DFT results

When LuZn2SbO6 (R3) is calculated with MACE-MPA-0 (machine-learned potential), the formation enthalpy is -2.16 eV per atom.
When V2Si (I4/mmm) is calculated with HSE06 (remark: doubtful: it includes the strain energy of another functional's geometry), the formation enthalpy is -0.55 eV per atom.
When Pb2Sb2Te3S2 (Cm) is calculated with PBEsol, the formation enthalpy is -0.20 eV per atom.
When Pb2SnZnTe4 (R-3m) is calculated with r2SCAN, the formation enthalpy is -0.35 eV per atom.
When Ta4Ru3Co (I4/mmm) is calculated with PBEsol, the formation enthalpy is -0.23 eV per atom.
When Sn4Zn4Te3Se5 (Cmm2) is calculated with rev-vdW-DF2, the formation enthalpy is -0.36 eV per atom.
When InGaSe3 (R3m) is calculated with r2SCAN+D3(BJ), the formation enthalpy is -0.57 eV per atom.
When RbKAs6 (I422) is calculated with PBEsol, the formation enthalpy is 0.25 eV per atom.
When Ga3AlN2As2 (Pm) is calculated with MACE-MPA-0 (machine-learned potential), the formation enthalpy is -0.30 eV per atom.
We ran SCAN+rVV10 on Mg2Cd2ZnSe5 (R3m) (remark: doubtful: it includes the strain energy of another functional's geometry) and found that its formation enthalpy is -0.88 eV per atom.
We ran PET-OMat-S (machine-learned potential) on FePd2Ni5 (I4/mmm) and found that its formation enthalpy is -0.03 eV per atom.
We ran r2SCAN+D3(BJ) on Hf4SnS7Se3 (P3m1) and found that its formation enthalpy is -1.55 eV per atom.
When Zr3S4Te2 (P-3m1) is calculated with MS-PBEl (remark: doubtful: it includes the strain energy of another functional's geometry), the formation enthalpy is -1.34 eV per atom.
We ran SevenNet-l3i5 (machine-learned potential) on Zr5C4O (R-3m) and found that its formation enthalpy is -1.24 eV per atom.
We ran r2SCAN on TiZnSn (P63/mmc) and found that its formation enthalpy is -0.12 eV per atom.
We ran PBEsol on ZrW3Si2 (Fmm2) and found that its formation enthalpy is -0.30 eV per atom.